DFT results

[hybrid DFT (HSE06)] ordered Ga0.5Al0.5Sb [P-4m2, no. 115], Ru_Ga defect, atomically ordered alloy: minimum Ru–Sb interatomic distance in charge state -2 = 2.60 Å, ruthenium displacement from the lattice site in the -2 charge state = 0.01 Å